First-principles data

formula; symmetry; case; method; remark; E_vac − EF [eV]
intermetallic BaPd2Ga; P63/mmc, no. 194; (10-10) surface plane, 7.6 Å film; HSE; -; 3.01
yttrium manganese aluminum germanide Y3MnAl3Ge2; P-62m, no. 189; (10-10) surface plane, 17.9 Å film; GGA-PBEsol; not the ground state; 3.18
intermetallic W3Mo2Ni; Amm2, no. 38; (010) surface plane, 6.4 Å film; HISS; -; 4.16
HfMo2Ga2; P4/mbm; (101) surface, 10.6 Å film; GGA-PBEsol; -; 3.83
TaPt2; Immm; (001) surface, 12.7 Å film; BLYP; -; 4.93
intermetallic ZrTiMoPd; F-43m, no. 216; (110) surface plane, 9.1 Å film; r2SCAN+SOC; -; 4.29
scandium hafnium nitride ScHf4N4; I4/m, no. 87; (001) surface plane, 9.0 Å film; MS-B86bl; -; 2.32
barium ruthenium oxide BaRu2O6; P-31m, no. 162; (11-20) surface plane, 7.9 Å film; GGA-PBEsol; -; 4.99
intermetallic Nb5Cu; P4/mmm, no. 123; (101) surface plane, 12.4 Å film; DFT-LDA; -; 3.36
intermetallic MnAu4Ag; P4/mmm, no. 123; (101) surface plane, 12.5 Å film; vdW-DF-C09; not the ground state; 4.62
L21 GaNi2Sc; -; (110) surface plane, 4.2 Å film; HSE12s; -; 3.45
Rh4Ni; I4/m; (101) surface, 9.4 Å film; r²SCAN; -; 4.58
Cs2BiF6; Fm-3m; (111) surface, 10.7 Å film; DFT-LDA; -; 5.94
intermetallic VWCr2; Fm-3m, no. 225; (110) surface plane, 8.3 Å film; MVS; -; 4.93
intermetallic CoAl3; P42/mnm, no. 136; (100) surface plane, 9.3 Å film; OFR2; -; 4.23
intermetallic TiPd5Cu2; I4/mmm, no. 139; (100) surface plane, 9.8 Å film; r²SCAN; -; 4.64
intermetallic Nb10Mo; C2/m, no. 12; (001) surface plane, 12.3 Å film; r²SCAN; -; 3.78
intermetallic Mg3Sc3Pd2Au; P-62m, no. 189; (10-10) surface plane, 6.2 Å film; HSE; -; 3.37
anti-ThCr2Si2-type BiGd2O2; -; (100) surface plane, 5.8 Å film; r²SCAN; doubtful; 2.86
Fe4CoSi; -; (101) film, about 11 Å thick (on the ordered crystal's own axes), with Ni for the outermost Fe; HSE; doubtful; 4.04
intermetallic Ca3Pd2Sn3; C2/m, no. 12; (010) surface plane, 11.5 Å film; BEEF-vdW; -; 4.12
hafnium nickel germanide HfNiGe2; Pmn21, no. 31; (100) surface plane, 5.8 Å film; GGA-PBEsol; -; 4.38
intermetallic Ag5Cu; Cm, no. 8; (010) surface plane, 4.2 Å film; HSE; doubtful; 4.26
intermetallic MnFeAl2; Fm-3m, no. 225; (110) surface plane, 8.2 Å film; GGA-PBEsol; -; 4.62
Co2PdNi5; R3m; (11-20) surface, 5.0 Å film; GGA-PBEsol; -; 4.59
hafnium zinc carbide Hf2ZnC; -; (10-10) surface slab, about 8 Å thick (on the ordered crystal's own axes), with Pb for the outermost Zn; vdW-DF3-opt1; -; 4.12
intermetallic LaHfAu2Ga2; P-6m2, no. 187; (11-20) surface plane, 8.9 Å film; SG4; -; 4.09
intermetallic MgZrRhZn; F-43m, no. 216; (110) surface plane, 4.5 Å film; r²SCAN; -; 3.74
MgPdAuZn; -; (110) film, about 13 Å thick; HSE; -; 4.29
scandium platinum zinc silicide Sc3PtZn3Si2; P-62m, no. 189; (10-10) surface plane, 5.6 Å film; HSE12s; -; 3.51
intermetallic IrCo3; P-6m2, no. 187; (11-20) surface plane, 6.4 Å film; r²SCAN; -; 4.59
MgCo4Ga3; R-3m; (11-20) surface, 10.1 Å film; HISS; -; 4.35